Simulation summary

r²SCAN on HSE06 geometries predicts that a pair made of substitutional tungsten on the hafnium site and substitutional scandium on the hafnium site (W_Hf–Sc_Hf) in monoclinic hafnium dioxide (P21/c, #14) (charge 0, spin 1/2, about C1 symmetry, nucleus: Hf with 7 O at 2.04 to 2.23 Å, 3.42 Å from the atom with the most spin) has a net spin on the atom (in its Voronoi cell) of 0.006 electrons.
DD-PBE0 on HSE06 geometries gives P on Si's site next to a vacancy of C in 3C-SiC (F-43m) (3C polytype, charge +2, spin 1/2, about C3v symmetry, nucleus: Si with 4 C at 1.87 to 1.91 Å, 3.03 Å from the atom with the most spin, mean of 3 alike) a net spin on the atom (in its Voronoi cell) of 0.017 electrons.
r²SCAN on HSE06 geometries gives a pair made of substitutional strontium on the zirconium site and substitutional carbon on the oxygen site (Sr_Zr–C_O) in baddeleyite (zirconium oxide) (charge +1, spin 1/2, on the O site with 3 Zr at a mean 2.09 Å, about C1 symmetry, nucleus: C with 2 O at 1.35 to 1.44 Å, 3 Zr at 2.43 to 2.77 Å and 1 Sr at 2.54 Å, part of the defect and with the most spin) (remark: this charge is never the stable one) a net spin on the atom (in its Voronoi cell) of 0.555 electrons.